Calculated properties

| formula | symmetry | system | method | remark | result |
|---|---|---|---|---|---|
| VCuSi2 | I4/mmm | - | r²SCAN | the magnetic order is undecided | maximum local magnetic moment 0.45 μ_B; magnetization 0.00 T; abs(P(E_F)) 0.00 %; ferromagnetic stabilization energy relative to the lowest competing magnetic order -3 meV per magnetic atom |
| Be₄SiC₃ | I4̄m2, tetragonal | (102)-oriented surface | r²SCAN | may be polar | surface energy σ 2.27 J m⁻² |
| Sn₃P₂O₄ | P3, trigonal | - | r²SCAN+rVV10 | - | average voltage vs. Li down to 1.5 V 2.59 V; Li storage capacity down to 1.5 V 167 mAh/g; volume change on Li uptake down to 1.5 V 6 %; theoretical Sn redox share of the capacity, assuming full reduction 0.00 % |
| PdGaS3 | P2/m | - | r²SCAN+rVV10 | - | mass per unit volume 4.36 g/cm^3; ΔE vs. competing phases 46 meV atom⁻¹; atomization energy per atom 3.90 eV/atom |
| Bi₂SiS₅ | P1̄, triclinic | - | r²SCAN+rVV10 | - | volume 27.1 A^3/atom |
| K2Na2VMo3O12 | P4mm | (111) surface | r²SCAN | - | surface energy σ 0.99 J m⁻² |
| BaPrInTiO6 | Pc | - | r²SCAN | - | volume 13.3 A^3/atom |
| PBr₅ | P4/nmm, tetragonal | - | HSE | - | calculated E_g^dir 3.10 eV |